Simulation summary

crystal & symmetry & method & remark & E_form [eV per atom] \\
\hline
tetragonal In3PSb2 & I-4m2, No. 119 & MACE-MPA-0 (machine-learned potential) & - & -0.1 \\
hexagonal InAsS2 & P-6m2, No. 187 & GGA-PBE & doubtful: it includes the strain energy of another functional's geometry & 0.1 \\
rhombohedral ordered W0.5Mo0.5 & R-3m, No. 166 & MS2 & doubtful: it includes the strain energy of another functional's geometry & 0.4 \\
Cs2Pb2Cl3Br3 & Cm & DFT-LDA & - & -1.6 \\
cubic niobium phosphide & F-43m, No. 216 & GGA-PBEsol & - & 0.0 \\
orthorhombic HfZrTa2Si4 & Pmm2, No. 25 & MS2 & doubtful: it includes the strain energy of another functional's geometry & -0.3 \\
orthorhombic AgBiF4 & Cmmm, No. 65 & GGA-PBEsol & - & -1.8 \\
La3InB & Pm-3m & GGA-PBE & - & -0.2 \\
hexagonal ordered Si0.5Ge0.5 & P63/mmc, No. 194 & MS2 & doubtful: it includes the strain energy of another functional's geometry & 0.5 \\
NaAgSe & P4/nmm & r2SCAN+rVV10 & - & -0.7 \\
trigonal TiCSi2O8 & P3, No. 143 & GGA-PBE & - & -2.4 \\
ilmenite-type manganese metagermanate & - & LAK & doubtful: it includes the strain energy of another functional's geometry & -2.0 \\